{"compound": "KScSe2", "space_group": "P-3m1", "system": "(10-10) surface, 13.6 Å film", "method": "DFT-LDA", "calculated E_gap [eV]": 1.55}